bare TiN(100), reaction benzaldehyde → C7H5O* + H* (by C-H scission, with the H going to the surface's N), 1.16 nm² cell; optB88-vdW//r2SCAN+rVV10 (remark: not checked against measurements); energy of the adsorbed products relative to the separated reactants -0.16 eV
*SiH₂F₂ → *SiH₂F + *F over W(110); rev-vdW-DF2 (remark: not checked against measurements); reaction energy with each species adsorbed separately 0.12 eV
reaction AlBr* → Al* + Br* on Al-terminated γ-TiAl(110); RPBE//rev-vdW-DF2 (remark: this method puts whole depositions too far uphill); reaction energy with each species adsorbed separately 0.89 eV
the reaction CH3CHCH* → CH3CCH* + H* on Ru(10-15); RPBE//rev-vdW-DF2 (remark: not checked against measurements); reaction energy with each species adsorbed separately -0.72 eV
the reaction Mo(CH2CHCH2)(Cp)* → Mo(CH2CHCH2)* + (Cp)* on Mo(321); RPBE//rev-vdW-DF2 (remark: this method puts whole depositions too far uphill); reaction energy with each species adsorbed separately -0.81 eV
*BI₂ → *BI + *I over Cu(111); r2SCAN+rVV10//rev-vdW-DF2 (remark: not checked against measurements); reaction energy with each species adsorbed separately -0.71 eV
reaction CF3C(O)2CHC(CF3)O* → hfac* + O* on Rh(211), hfac: hexafluoroacetylacetonate; r2SCAN+rVV10//rev-vdW-DF2 (remark: not checked against measurements; the slab's lower magnetic state isn't used); reaction energy with each species adsorbed separately -0.70 eV
the reaction (CH3)2NNH2* → N(CH3)2* + NH2* on Ir(111) precovered with 9.7 F per nm², 1.03 nm² cell; RPBE//rev-vdW-DF2 (remark: not checked against measurements); reaction energy with each species adsorbed separately -0.17 eV
non-crystalline SiO₂ with 4.1 surface OH groups per square nanometer, reaction [C5H9O2]* + Ru(tmm)(CO)3 → [C5H9O2]Ru(tmm)(CO)2* + CO (Ru(tmm)(CO)3 = tricarbonyl(trimethylenemethane)ruthenium) at a full inhibitor layer of pivalic acid (bound by tBuCOOH + OH* → C5H9O2* + H2O; 2.8 per nm²), less one molecule per cell,, lateral cell area: 1.45 nm²; rev-vdW-DF2//r2SCAN+rVV10 (remark: not checked against measurements; one patch of a glass that a learned potential made; the slab has a lower form); energy of the adsorbed products relative to the separated reactants 0.91 eV; overall reaction energy, separated reactants to separated products 1.07 eV
amorphous Si3N4 with 4.3 NH2 and 4.3 NH per nm², carrying the product of Ru(tmm)(CO)3 → Ru(tmm)(CO)2* + CO, reaction Ru(tmm)(CO)2* + H2 → Ru(tmm)(CO)(H2)* + CO, lateral cell area: 1.16 nm²; ωB97M-V//r2SCAN+rVV10 (remark: not checked against measurements; its edge-sharing tetrahedra may be unusually reactive; one patch of a glass that a learned potential made; the slab has a lower form); energy of the adsorbed products relative to the separated reactants 0.81 eV; overall reaction energy, separated reactants to separated products 1.02 eV; desorption energy of the gaseous by-product 0.21 eV
non-crystalline Al₂O₃ with 7.2 surface OH groups per square nanometer, reaction O-[C6H15Si]* + MoO2Cl2 → O-MoOCl2(O[C6H15Si])* at a full inhibitor layer of butyl(dimethylamino)dimethylsilane (bound by SiMe2(nBu)(NMe2) + H* → SiC6H15* + C2H7N; 2.7 per nm²), lateral cell area: 1.11 nm²; HSE06-D3(BJ)//r2SCAN+rVV10 (remark: not checked against measurements; one patch of a glass that a learned potential made; the slab has a lower form); energy of the adsorbed products relative to the separated reactants -0.79 eV
reaction Ni(CH₃N(CH₂)CH₂CH₂N(CH₃)CH₃)Cl₂* → NiCl₂* + CH₃N(CH₂)CH₂CH₂N(CH₃)CH₃* on Ni/Si-terminated NiSi(111); RPBE//rev-vdW-DF2 (remark: this method puts whole depositions too far uphill); reaction energy with each species adsorbed separately -0.06 eV